Simulation summary

TiFe₄In in F4̄3m, #216, +2.4% biaxial strain in the (111) plane, other dimensions held; DFT-PBEsol (remark: doubtful); net magnetic moment: 1.04 μB per atom
Cr₂NiAg in P4/mmm, #123, on the lattice of Cr2NiCu; DFT (LDA); net magnetic moment: 0.00 μB per atom
Y₆FeBi₂ in P6̄2m, #189; DFT (LDA); net magnetic moment: 0.00 μB per atom
Cs2NaSmCl6 in Fm-3m, at 4 GPa; r2SCAN-L; net magnetic moment: 0.50 μB per atom
MnIr₂In₄ in R3̄m, #166; DFT-r2SCAN (remark: not the ground state); net magnetic moment: 0.51 μB per atom
CrGa₃ in I4/mmm, #139; DFT-PBEsol (remark: not the ground state); net magnetic moment: 0.53 μB per atom
RbCuCrTe2 in I-4m2; MS-PBEl; net magnetic moment: 0.80 μB per atom
NpNi2 in Fd-3m; SOGGA11 (remark: doubtful: the cell isn't fully relaxed); net magnetic moment: 1.11 μB per atom [observed: saturation moment per atom 0.367 μB (Laves phase, polycrystal, 5 K, extrapolated to saturation)]
CrTa₄NbGe₆ in P2/m, #10; r2SCAN+rVV10; net magnetic moment: 0.24 μB per atom
Mn₃As in Pm3̄n, #223; MS-PBEl; net magnetic moment: 1.47 μB per atom
Mn₄Fe₃Pd in Fmmm, #69; vdW-DF; net magnetic moment: 1.58 μB per atom
MgV2O4 in I41/amd, at 5 GPa; DFT-HSE06; net magnetic moment: 0.00 μB per atom
CoNiCu in P4/nmm, #129; rMGGAC (remark: doubtful: the run may have ended in a false, metastable or unconverged electronic or spin state); net magnetic moment: 0.83 μB per atom
NiGaF₅ in Immm, #71, on the lattice of ZnGaF5; HLE17; net magnetic moment: 0.29 μB per atom
Pb₂MnNSb in P4/mmm, #123, on the lattice of Pb2CaNSb; DFT-r2SCAN; net magnetic moment: 1.01 μB per atom
Rb2TlRuF6 in Fm-3m; DFT-PBEsol; net magnetic moment: 0.10 μB per atom
C₆H₆Cl₆FeO₉Ru₂ in P1̄, #2, at 1.5 GPa; rVV10; net magnetic moment: 0.13 μB per atom
NiPd4In in Cmmm, at 1.5 GPa; DFT-r2SCAN; net magnetic moment: 0.18 μB per atom
FeCo₂Ni in I4̄m2, #119; HSE12; net magnetic moment: 1.97 μB per atom
Na₃VSe₄ in Imm2, #44, on the lattice of Ag3VSe4; DFT-PBEsol; net magnetic moment: 0.01 μB per atom
TiPt₂CoGe₂ in P6̄m2, #187, at 6 GPa; DFT-PBEsol; net magnetic moment: 0.12 μB per atom
CoNi₂Pd in P4/mmm, #123; DFT-PBEsol; net magnetic moment: 0.82 μB per atom
Ni₄AuIn in C2/m, #12, on the lattice of Pd4AuIn; DFT-PBEsol; net magnetic moment: 0.16 μB per atom
NbV₂Se₄Te₂ in P3m1, #156; r2SCAN+D3(BJ); net magnetic moment: 0.13 μB per atom
FeMn₂Ni in P2/m, #10; AM05 (remark: doubtful); net magnetic moment: 0.28 μB per atom
Rb₃OsS₄ in I4/mmm, #139; LAK; net magnetic moment: 0.15 μB per atom
CrB₂ in Cmmm, #65, spins parallel; DFT (LDA); net magnetic moment: 0.21 μB per atom
AuMnZrS₄ in Imma, #74; DFT-HSE06; net magnetic moment: 0.57 μB per atom
ScVNO in P4/mmm, #123; mTASK; net magnetic moment: 0.00 μB per atom
VWO4 in Pmc21, on the lattice of TiVO4; DFT-HSE06; net magnetic moment: 0.33 μB per atom
CoPt2Cu2 in P-3m1; DFT (LDA); net magnetic moment: 0.42 μB per atom
K₂MnCl₄Br₂ in I4/mmm, #139, +2.4% uniaxial strain along [001]; WC; net magnetic moment: 0.33 μB per atom